Computed values

r2SCAN run on In_Si + H near the Si₄O₅N₂/Si(001) interface, 3.4 Å into the Si from interface 1 (remark: one site in one model; not checked against measurements) finished: binding energy (positive if bound) relative to interstitial H 5.5 Å into the Si (Fermi level at the VBM of Si) = 1.13 eV, binding energy (positive if bound) relative to interstitial H 5.5 Å into the Si (Fermi level at mid-gap of Si) = 1.13 eV, binding energy (positive if bound) relative to interstitial H 5.5 Å into the Si (Fermi level at the CBM of Si) = 0.82 eV